Within PBE, a (0 1 0)-oriented orthorhombic intermetallic Fe$_3$Ni$_2$ surface [Fmmm, No. 69] (5.7 Å thin film) is found to have a surface energy of 2.29 J m-2.

A (0 1 0) slab of orthorhombic Ta$_2$O$_5$ (tantalum(V) oxide) [Cmmm, No. 65] (13.1 Å thin film) was studied in LAK (remark: doubtful: it includes the strain energy of another functional's geometry), where its surface energy equals 0.76 J m-2.

Within PBE, a (1 0 0)-oriented monoclinic intermetallic PtPd surface [C2/m, No. 12] (13.7 Å thin film) is found to have a surface energy of 1.47 J m-2.

Within PBE, the (10-10) surface of Mo3CrN4 [P-3m1] (12.3 Å film) (remark: doubtful) is found to have a surface energy of 1.94 J m-2.

Within PET-OMAD-S+D3(BJ) (machine-learned potential), a (11$\bar{2}$0)-oriented rhombohedral In$_2$CTe surface [R3m, No. 160] (8.0 Å thin film) is found to have a surface energy of 0.79 J m-2.

Within EAM (force field), a (1 1 0)-oriented orthorhombic intermetallic Ni$_2$CuAl surface [Pmm2, No. 25] (8.3 Å thin film) is found to have a surface energy of 1.45 J m-2.

Within revPBE, a (1 1 0)-oriented cubic intermetallic VMn surface [Pm$\bar{3}$m, No. 221] (9.9 Å thin film) (remark: doubtful: it includes the strain energy of another functional's geometry) is found to have a surface energy of 2.98 J m-2.

Within rev-vdW-DF2, a (11$\bar{2}$0)-oriented delta1-molybdenum mononitride surface (10.0 Å thin film) is found to have a surface energy of 2.36 J m-2.

Within LDA, a (11$\bar{2}$0)-oriented rhombohedral Al$_2$CS surface [R3m, No. 160] (3.4 Å thin film) is found to have a surface energy of 1.04 J m-2.

Measurements on ZnTe (F-43m) find a surface energy of 0.56 J/m² ((110) face, fracture energy, fracture experiments). Within PBE, a (11$\bar{2}$0)-oriented hexagonal zinc telluride surface [P6$_3$mc, No. 186] (4.4 Å thin film) is found to have a surface energy of 0.17 J m-2.

Within PBEsol, a (1 0 1)-oriented ThCr2Si2-type BaRh$_2$As$_2$ surface [I4/mmm, No. 139] (3.8 Å thin film) is found to have a surface energy of 1.10 J m-2.

Within MACE-MPA-0 (machine-learned potential), a (10$\bar{1}$0)-oriented cinnabar-type cadmium(II) telluride surface (9.1 Å thin film) is found to have a surface energy of 0.22 J m-2.

Within PBE, a (0 1 0) slab of monoclinic Na$_2$Zn$_2$S$_3$ (sodium zinc sulfide) [P2$_1$/c, No. 14] (7.1 Å thin film) (remark: doubtful: it includes the strain energy of another functional's geometry) is found to have a surface energy of 0.32 J m-2.

Within LDA, the (11-20) surface of Ga2AlN3 [P3m1] (4.7 Å film) (remark: doubtful: it includes the strain energy of another functional's geometry) is found to have a surface energy of 2.34 J m-2.

a (1 1 0)-oriented tetragonal Pb$_2$SeS surface [P4/mmm, No. 123] (6.1 Å thin film) was studied in MACE-MPA-0 (machine-learned potential), where its surface energy equals 0.10 J m-2.

a (0 1 0)-oriented C54 titanium disilicide surface (10.2 Å thin film) was studied in PBEsol, where its surface energy equals 2.20 J m-2.